DFT results

| Compound | Case | Functional | Remark | Core-electron binding energy shift ΔCEBE of Ga 2p from the Ga mean in the defect-free film [eV] |
|---|---|---|---|---|
| low-density non-crystalline InGaZnO4 (mass density 5.24 g/cm³) | Ga atom (neighbours O at 1.78, 1.86, 1.88 and 1.93 Å; nearest metal Zn at 2.75 Å), sample 8, generated by quenching, no defect introduced | HSE06 ΔSCF on r²SCAN geometries | not checked against measurements; a learned potential made the glass | -0.09 |